First-principles data

HSE06 predicts that TiNb2TaC4 (P3m1, #156) has an enthalpy of formation of -0.26 eV per atom.